Computed values

* wurtzite gallium(III) nitride, In incorporated on the Ga sublattice adjacent to Zn incorporated on the Ga sublattice, charge 0, spin 1/2, about Cs symmetry, nucleus: Zn with 4 N at 1.98 to 2.13 Å, part of the defect, 2.13 Å from the atom with the most spin: HSE06 (remark: the isotropic part lacks core polarization) ⁶⁷Zn isotropic hyperfine interaction A_iso -54.6 MHz, ⁶⁷Zn anisotropic hyperfine constant b (A∥ = a + 2b) 7.73 MHz